With rev-vdW-DF2//r2SCAN+rVV10, we obtain for the reaction AsH2C(CH3)3(g) → AsHC(CH3)3* + H* (dissociative adsorption) at facing atoms of two dimer rows (bare Si and bare Si) on pristine Si(001)(2×1) (2.36 nm² cell) (remark: not checked against measurements) an adsorption energy before reaction (negative if bound) of -1.36 eV.
Calculations on the etch step (*O)SiF3 + MeOH(g) → *OH + SiF3(OCH3)(g) (MeOH breaking the last Si-O back bond; once the site has reacted with 2 HF) on a-SiO₂ with 4.1 surface OH sites per nm² (at the Si that starts bonded to F at 1.56, F at 1.57, F at 1.57 and O at 1.60 Å, whose 1.60 Å bond breaks, 1.45 nm² cell) with RPBE//r2SCAN+rVV10 (remark: not checked against measurements; one patch of a glass that a learned potential made; one site of one small amorphous model; the surface is metastable, as it has a lower form) yield an adsorption energy before reaction (negative if bound) of -0.01 eV, a reaction energy (from the separated reactants to the separated products) of 0.02 eV, a reaction energy (from the separated reactants to the separated products, at the best site found) of -0.12 eV and a reaction energy (from the separated reactants to the adsorbed products, before desorption) of -0.08 eV.